DFT results

Calculations on Bi substituting for Sn in NbV2Sn2S10 (P-3m1) (1 in 6) with rVV10 (remark: doubtful) yield a total spin moment ms of the cell of 6.679 Bohr magnetons. With r²SCAN, we obtain for N_{O} in Au1 Ba2 O6 Sc1 (Fm-3m) (site fraction 1/24) a total spin moment ms of the cell of 1 Bohr magnetons and a largest atomic spin magnetic moment of 0.714 Bohr magnetons. With rVV10, we obtain for Sb_{Si} in ordered SiS0.5Se1.5 (Cm) (8.33% Sb-doped) a total spin moment ms of the cell of 1 Bohr magnetons and a largest atomic spin magnetic moment of 0.177 Bohr magnetons. With HSE, we obtain for Zr_{V} (site 2 of 3) in Ba5 O14 V5 (P-3m1) (site fraction 1/5) (remark: doubtful) a total spin moment ms of the cell of 4 Bohr magnetons and a largest atomic spin magnetic moment of 2.309 Bohr magnetons. Calculations on Fe_{Co} (site 2 of 2) in cobalt pyroborate (P-1) (site fraction 1/8) with AK13 yield a total spin moment ms of the cell of 25 Bohr magnetons and a largest atomic spin magnetic moment of 3.732 Bohr magnetons. With GGA-PBEsol, we obtain for Ta substituting for Cr (site 3 of 3) in Ba5Cr5O14 (P-3m1) (1 in 5) (remark: not the ground state) a total spin moment ms of the cell of 11 Bohr magnetons and a largest atomic spin magnetic moment of 2.429 Bohr magnetons. Calculations on Va_{Sc}[0] (site 2 of 2) in Li1 Nb1 O6 Sc2 (R3) (40-atom host supercell) with WC yield a total spin moment ms of the cell of 3 Bohr magnetons and a largest atomic spin magnetic moment of 0.742 Bohr magnetons. With GGA-PBEsol, we obtain for Bi_{Mn} in Cs2 Mn1 Sn1 Te4 (P-1) (site fraction 1/4) (remark: doubtful: the moment doesn't fit the electron count, so bands are partly filled on this k-mesh) a total spin moment ms of the cell of 14.5 Bohr magnetons and a largest atomic spin magnetic moment of 4.255 Bohr magnetons. Calculations on Ru_{Cu} in copper aluminium ditelluride (I-42d) (site fraction 1/8) with GGA-PBEsol yield a total spin moment ms of the cell of 3.004 Bohr magnetons and a largest atomic spin magnetic moment of 1.613 Bohr magnetons. Calculations on Sb_{S} (site 2 of 3) in Pb6 S5 Te1 (P-3m1) (site fraction 1/15) with r²SCAN (remark: doubtful: the moment doesn't fit the electron count, so bands are partly filled on this k-mesh) yield a total spin moment ms of the cell of 0.778 Bohr magnetons and a largest atomic spin magnetic moment of 0.096 Bohr magnetons. Calculations on Ge_{P} (site 1 of 3) in Al1 As2 B4 P3 (R3m) (site fraction 1/12) with HSE (remark: doubtful) yield a total spin moment ms of the cell of 0.000 Bohr magnetons and a largest atomic spin magnetic moment of 0.000 Bohr magnetons. With BEEF-vdW, we obtain for O_{i}[0] in At1 Cs1 Mn1 O6 (P312) (27-atom host supercell) (remark: doubtful) a total spin moment ms of the cell of 6.999 Bohr magnetons and a largest atomic spin magnetic moment of 2.571 Bohr magnetons. Calculations on C_{N} in trilithium nitride (P6/mmm) (site fraction 1/8) with r²SCAN yield a total spin moment ms of the cell of 1 Bohr magnetons and a largest atomic spin magnetic moment of 0.387 Bohr magnetons. Calculations on Ni substituting for Co in Ca3ScCoO6 (R-3c) (1 in 4) with PBEsol+U (remark: doubtful: the run may have ended in a false, metastable or unconverged electronic or spin state) yield a total spin moment ms of the cell of 13 Bohr magnetons and a largest atomic spin magnetic moment of 2.953 Bohr magnetons. Calculations on Va_{Cs}[0] in C2 Cs1 Pt1 Rb1 (P3m1) (30-atom host supercell) with r2SCAN+rVV10 yield a total spin moment ms of the cell of 1 Bohr magnetons and a largest atomic spin magnetic moment of 0.094 Bohr magnetons. With r²SCAN, we obtain for Zr_{Lu} (site 2 of 2) in Lu2 Nb1 O8 Ta1 (P2) (site fraction 1/4) a total spin moment ms of the cell of 1 Bohr magnetons and a largest atomic spin magnetic moment of 0.202 Bohr magnetons.